First-principles data

## ZrHfSi<sub>2</sub>O<sub>8</sub> in I-4m2, tetragonal, neutral Si vacancy (site 1 of 2), 36-atom simulation cell
PBE results
net spin magnetization integrated over the cell: 4 μ_B
maximum spin magnetic moment on a single atom: 0.904 μ_B

## silica (SiO<sub>2</sub>) in P6<sub>3</sub>22, hexagonal, neutral Si vacancy, 36-atom simulation cell
PBE+D3(BJ) results
net spin magnetization integrated over the cell: 4 μ_B
maximum spin magnetic moment on a single atom: 0.723 μ_B

## CaZnF4 in I41/a, neutral Ca vacancy, 24-atom cell
LDA results
net spin magnetization integrated over the cell: 2 μ_B
maximum spin magnetic moment on a single atom: 0.177 μ_B

## lithium tantalum niobium oxide (Li<sub>2</sub>TaNbO<sub>6</sub>) in R3, rhombohedral, neutral Nb vacancy, 40-atom simulation cell
BLYP results
net spin magnetization integrated over the cell: 5 μ_B
maximum spin magnetic moment on a single atom: 0.947 μ_B

## Zr<sub>3</sub>S<sub>4</sub>Se<sub>2</sub>, neutral Se vacancy in a sheet, 27-atom simulation cell
HSE06 results
remark: doubtful
net spin magnetization integrated over the cell: 2 μ_B

## SnSi5C6 in P3m1, neutral Si vacancy (site 1 of 5), 36-atom cell
AM05 results
remark: doubtful: the moment doesn't fit the electron count, so bands are partly filled on this k-mesh
net spin magnetization integrated over the cell: 1.514 μ_B
maximum spin magnetic moment on a single atom: 0.269 μ_B

## cubic zirconium pyrophosphate in Pa-3, cubic, N-for-O substitution (next to 2 P), substituted fraction x = 1/28
PBE results
net spin magnetization integrated over the cell: 1 μ_B
maximum spin magnetic moment on a single atom: 0.414 μ_B

## Ba3ZrHf2O9 in P4/mmm, Nb substituting for Hf, 1 in 4
r²SCAN results
remark: doubtful: the moment doesn't fit the electron count, so bands are partly filled on this k-mesh
net spin magnetization integrated over the cell: 0.865 μ_B
maximum spin magnetic moment on a single atom: 0.315 μ_B

## Cs2SnI6 in Fm-3m, neutral Sn interstitial, 36-atom cell
PBE results
remark: doubtful
net spin magnetization integrated over the cell: 0.489 μ_B
maximum spin magnetic moment on a single atom: 0.065 μ_B

## ordered In<sub>0.5</sub>Ga<sub>0.5</sub>N in P-4m2, tetragonal, neutral In vacancy, -0.5% biaxial epitaxial strain on (001) (ordered-phase indexing), 32-atom simulation cell
PBEsol0 results
net spin magnetization integrated over the cell: 3 μ_B
maximum spin magnetic moment on a single atom: 0.537 μ_B

## hafnium tin selenide (HfSnSe<sub>4</sub>) in P-3m1, trigonal, Cl-for-Se substitution (next to 3 Hf), substituted fraction x = 1/16
HSE06 results
remark: doubtful
net spin magnetization integrated over the cell: 0.500 μ_B
maximum spin magnetic moment on a single atom: 0.064 μ_B

## ordered Ge<sub>1.5</sub>Si<sub>1.5</sub>N<sub>4</sub> in P-6, hexagonal, S-for-N substitution (next to 2 Ge and 1 Si), substituted fraction x = 1/16
PBEsol results
remark: doubtful: the moment doesn't fit the electron count, so bands are partly filled on this k-mesh
net spin magnetization integrated over the cell: 0.842 μ_B
maximum spin magnetic moment on a single atom: 0.173 μ_B